- NaLi$_2$AcP$_2$ (P-3m1), -3% biaxial strain in the (0001) plane: DFT-PBEsol (remark: doubtful) ε$_∞$ (isotropic average) 10.95, n$_{avg}$ (long-wavelength limit, mean over directions) 3.308
- ordered Mg$_{0.4}$Hg$_{0.2}$Zn$_{0.4}$Se (I-4m2), at 2 GPa: DFT-PBEsol (remark: doubtful) ε$_∞$ (isotropic average) 6.962, n$_{avg}$ (long-wavelength limit, mean over directions) 2.639
- CsRbCaCl$_4$ (I4mm), +2.4% biaxial strain in the (001) plane: DFT-PBEsol ε$_∞$ (isotropic average) 2.544, n$_{avg}$ (long-wavelength limit, mean over directions) 1.595, refractive index difference n$_e$ − n$_o$ 0.008
- BaLa$_2$HfO$_6$ (R3): DFT-r2SCAN ε$_∞$ (isotropic average) 4.053, n$_{avg}$ (long-wavelength limit, mean over directions) 2.013, refractive index difference n$_e$ − n$_o$ -0.064
- Al3GaTe6 (P1): DFT-r2SCAN (remark: doubtful) ε$_∞$ (isotropic average) 7.442, n$_{avg}$ (long-wavelength limit, mean over directions) 2.728
- Li2HgSiSe4 (I-42m): r²SCAN+D3(BJ)-ATM ε$_∞$ (isotropic average) 6.149, n$_{avg}$ (long-wavelength limit, mean over directions) 2.480
- Na2ClI (I-42d): DFT-r2SCAN ε$_∞$ (isotropic average) 2.348, n$_{avg}$ (long-wavelength limit, mean over directions) 1.532, refractive index difference n$_e$ − n$_o$ 0.002
- SrHfF6 (R-3m): DFT (LDA) ε$_∞$ (isotropic average) 2.412, n$_{avg}$ (long-wavelength limit, mean over directions) 1.553, refractive index difference n$_e$ − n$_o$ 0.028
- FrPbF$_3$ (Pm-3m): DFT-r2SCAN ε$_∞$ (isotropic average) 2.944, n$_{avg}$ (long-wavelength limit, mean over directions) 1.716, refractive index difference n$_e$ − n$_o$ 0.000
- ordered Ca$_2$SiSe$_{3.5}$S$_{0.5}$ (Pm), +1.6% biaxial strain in the (100) plane: r²SCAN+D4 ε$_∞$ (isotropic average) 5.276, n$_{avg}$ (long-wavelength limit, mean over directions) 2.297
- Ca$_4$Ga$_6$O$_{13}$ (I-43m): DFT-r2SCAN ε$_∞$ (isotropic average) 2.887, n$_{avg}$ (long-wavelength limit, mean over directions) 1.699, refractive index difference n$_e$ − n$_o$ 0.000
- CsVOBrCl$_3$ (P1), -2% biaxial strain in the (100) plane: DFT-PBEsol (remark: doubtful) ε$_∞$ (isotropic average) 3.886, n$_{avg}$ (long-wavelength limit, mean over directions) 1.971